DFT results

HSE predicts that platinum at an interstitial site (Pt(i)) in silicon (Si) (charge +1, spin 1/2, about C2h symmetry, nucleus: Pt with 6 Si at 2.38 to 2.43 Å, part of the defect, 2.38 Å from the atom with the most spin) (remark: transition-metal guests' couplings missed their lab check; probably depends on the cell's size; the orbital term is left out, and may be large) has an axial ¹⁹⁵Pt hyperfine coupling b (A∥ = a + 2b) of -32.0 MHz.

HSE predicts that platinum on the silicon site (Pt(Si)) in β-silicon nitride (charge +1, spin 1/2, about Cs symmetry, nucleus: Pt with 4 N at 1.84 to 2.00 Å, part of the defect and with the most spin) (remark: transition-metal guests' couplings missed their lab check; the orbital term is left out, and may be large) has an axial ¹⁹⁵Pt hyperfine coupling b (A∥ = a + 2b) of 212 MHz.